rVV10 gives tetragonal PbO (uniaxial [110] strain of -2%) a strain energy of 2.821 meV atom⁻¹ and a σ_uniaxial (tensile > 0) of -2.172 GPa.
PET-OMat-S (machine-learned potential) gives Ir3Te4 (R-3m, rhombohedral) (biaxial ε_∥ = +0.8%, (11-20) plane) a strain energy of 0.759 meV atom⁻¹ and a direction-averaged in-plane stress σ_ip (positive for tension) of 0.591 GPa.